HSE06 on r2SCAN geometries run on amorphous In-Ga-Zn-O (In:Ga:Zn = 2:3:1), Ga atom (neighbours O at 1.82, 1.83, 1.88 and 1.91 Å; H at 2.19 Å; nearest metal Ga at 3.06 Å; 2.19 Å from the defect) at interstitial H (charge 0; as H on metal; nearest metals Zn at 1.8 Å, Ga at 2.2 Å, In at 2.5 Å, Ga at 3.2 Å and Ga at 3.4 Å) (remark: a learned potential made the glass; the structure isn't a minimum in HSE06; this method's Ga and In couplings were 30 to 70% too small in two measured radicals; the isotropic part lacks core polarization; this form is never the stable one in HSE06) finished: isotropic ⁶⁹Ga hyperfine coupling = -76.8 MHz, principal ⁶⁹Ga hyperfine value (smallest in size) = -67.9 MHz, principal ⁶⁹Ga hyperfine value (middle in size) = -80.3 MHz, principal ⁶⁹Ga hyperfine value (largest in size) = -82.2 MHz
ωB97M-V//ωB97X-D3(BJ) run on gaseous InH2Me, name: dihydrido(methyl)indium (remark: not checked against measurements) finished: vertical ionization energy = 9.82 eV, adiabatic ionization energy = 8.72 eV, vertical electron affinity = 0.02 eV, adiabatic electron affinity = 0.38 eV, anion vertical detachment energy = 1.03 eV
r2SCAN-D4//ωB97X-D3(BJ) run on gas-phase dissociative ionization e⁻ + InMe2(StBu) → InMe2 + StBu⁺ (rearranged) + 2 e⁻ (remark: not checked against measurements) finished: thermochemical threshold energy at 0 K = 9.31 eV
r2SCAN+rVV10 run on short-circuited NiSi2(111)/Al0.75Y0.25N(0001)/NiSi2(111) capacitor with a wurtzite film and Si-terminated electrodes, 8 cation planes thick, ordered alloy with zigzag chains of the rarer cation, fluorite-type NiSi2 strained to fit the film, abrupt single-domain model (remark: this method missed its lab check; includes any change in the interface's bonding) finished: change in the electron barrier on polarization switching (pointing away from the electrode minus toward it) = 0.36 eV, change in the electron barrier on polarization switching (pointing away from the electrode minus toward it, scaled to a thick film) = 0.37 eV, effective screening length = 0.014 Å
r2SCAN+rVV10 run on ZrO2, tetragonal, S.G. P42/nmc, N on 6.25% of anion sites, compensating O vacancies on 3.12% of O sites, unstrained Zr32O58N4 supercell (remark: this method missed its lab check) finished: mean static permittivity (at fixed strain) = 42.6, lowest principal static permittivity (at fixed strain) = 21.5, middle principal static permittivity (at fixed strain) = 48.5, highest principal static permittivity (at fixed strain) = 57.8
r2SCAN run on low-density a-InGaZnO4 model with ρ = 5.24 g·cm⁻³, Zn atom (bonded to 4 O; 3.10 Å from the defect) at interstitial H (charge -1; as H on metal; nearest metals Ga at 1.6 Å, Zn at 3.1 Å, Zn at 3.2 Å, Ga at 3.2 Å and Zn at 3.3 Å) (remark: such values missed their lab check; a learned potential made the glass; usually not the lowest form at this charge; the sign means little, as η is near 1) finished: quadrupole coupling C_Q of ⁶⁷Zn = 18.7 MHz, field-gradient asymmetry η = 0.94
r2SCAN+rVV10 run on AlMe2Cl adsorbed on amorphous Al2O3 with 7.2 F per nm², coverage 0.90 per nm², intact (remark: not checked against measurements; one small patch, and a learned potential made the glass; counts from the monomer, though the vapour can be largely dimers; the surface is metastable, as it has a lower form; a bond of the surface opens) finished: adsorption energy (negative if bound) = -1.97 eV
DD-RSH-CAM run on beta-silicon nitride (space group No. 176), Nb-for-Si substitution (Nb_Si) (remark: this charge state isn't settled) finished: distance from the Nb atom to its nearest neighbour, N (charge +1) = 1.90 Å, displacement of the Nb atom from the lattice site (charge +1) = 0.12 Å, distance from the Nb atom to its nearest neighbour, N (charge 0) = 1.93 Å, displacement of the Nb atom from the lattice site (charge 0) = 0.22 Å, distance from the Nb atom to its nearest neighbour, N (charge -1) = 1.97 Å, displacement of the Nb atom from the lattice site (charge -1) = 0.33 Å
ωB97M-V/SMD//B3LYP-D4 with no outer waters run on [CrO2(O2)(OH)]- in aqueous media, roughly trigonal bipyramidal, singlet, ligand bound by 2 O; ligand, in any protonation state: peroxide finished: HOMO energy = -9.534 eV, LUMO energy (may be a diffuse state) = -0.587 eV, continuum solvation energy = -247.6 kJ/mol, dipole moment (about the center of mass) = 1.77 D
LDA run on rutile TiO2 with 1 Ti replaced by Y and 1 interstitial lithium in a supercell of 8 formula units, space group P1, lowest-energy configuration sampled, fully relaxed at zero pressure, a ≤ b in the parent rutile frame (remark: the same calculation in PBEsol on the r2SCAN+rVV10 structure missed its lab check) finished: optical permittivity along a = 5.87, optical permittivity along b = 6.10, optical permittivity along c = 7.12
PBEsol (partly with r2SCAN force constants) + T-matrix and Boltzmann transport run on wurtzite gallium nitride (space group No. 186), Ta-for-Ga substitution (Ta_Ga), defects of charge +2 at 1×10²⁰ cm⁻³, no scattering by free electrons or holes, mean over crystal directions (remark: the same calculation in r2SCAN missed its lab check on dopants that give free carriers; the defect's scattering is probably a little low; from a small supercell, whose images affect the defect strongly) finished: lattice thermal conductivity at 200 K = 134 W/(m K), lattice thermal conductivity at 400 K = 76.3 W/(m K), lattice thermal conductivity at 600 K = 55.8 W/(m K)
HSE06 + Boltzmann transport with a constant mean free path run on CaZnSn (space group No. 186), r²SCAN geometry (remark: not checked against measurements) finished: transverse orbital magnetoresistance Δρ/ρ (averaged over three axes, with field times mean free path at 100 T nm) = 2.2 %, transverse orbital magnetoresistance Δρ/ρ (averaged over three axes, with field times mean free path at 1000 T nm) = 130 %, longitudinal orbital magnetoresistance Δρ/ρ (averaged over three axes, with field times mean free path at 100 T nm) = 0.30 %, longitudinal orbital magnetoresistance Δρ/ρ (averaged over three axes, with field times mean free path at 1000 T nm) = 6.6 %